{"formula": "ordered Sc0.5In0.25Ga0.25N", "sg": "Ima2", "case": "under 5 GPa", "xc": "HSE06", "average volume per atom [Å^3/atom]": 13.5}
{"formula": "ordered Sc3Cu2Al0.5In0.5", "sg": "Fmmm", "xc": "r²SCAN", "average volume per atom [Å^3/atom]": 18.4}
{"formula": "Mn2VGa3", "sg": "P4/mmm", "xc": "PET-OMat-S (machine-learned potential)", "average volume per atom [Å^3/atom]": 13.6}
{"formula": "RuPt4NiSi4", "sg": "Amm2", "xc": "PET-OMat-S (machine-learned potential)", "average volume per atom [Å^3/atom]": 14.5}
{"formula": "CsCuAs", "sg": "C2/m", "case": "under biaxial strain of -1.5% in the (100) plane", "xc": "PET-OMAD-S (machine-learned potential)", "average volume per atom [Å^3/atom]": 29.3}
{"formula": "FeCo5Al4", "sg": "P4/mmm", "case": "at 15 GPa", "xc": "EAM (force field)", "average volume per atom [Å^3/atom]": 11.7}
{"formula": "Ga3AlNP3", "sg": "Amm2", "xc": "GFN1-xTB (tight binding)", "average volume per atom [Å^3/atom]": 19.9}
{"formula": "CuRu4Ni3", "sg": "P2/m", "xc": "LDA", "average volume per atom [Å^3/atom]": 11.9}
{"formula": "AgHgAl2O4", "sg": "P-6m2", "xc": "PBEsol", "average volume per atom [Å^3/atom]": 11.6}
{"formula": "YIn3B4O12", "sg": "R32", "case": "at 16 GPa", "xc": "PBEsol", "average volume per atom [Å^3/atom]": 10.3}
{"formula": "ordered LiSn0.5Ge0.5Se2", "sg": "I-42m", "xc": "PET-OMat-S (machine-learned potential)", "average volume per atom [Å^3/atom]": 24.0}
{"formula": "Zr3N2", "sg": "R-3c", "xc": "PBEsol", "average volume per atom [Å^3/atom]": 14.1}
{"formula": "HgZn3STe3", "sg": "R3m", "xc": "PET-MAD-S 1.6 (machine-learned potential)", "average volume per atom [Å^3/atom]": 27.8}
{"formula": "Co2PdNi4", "sg": "I4mm", "xc": "EAM (force field)", "average volume per atom [Å^3/atom]": 11.6}
{"formula": "SrSn3Ti4O12", "sg": "Amm2", "xc": "r²SCAN", "average volume per atom [Å^3/atom]": 13.3}
{"formula": "BaZn2Bi2", "sg": "I4/mmm", "case": "+1% axial strain in the [110] direction", "xc": "BEEF-vdW", "average volume per atom [Å^3/atom]": 30.1}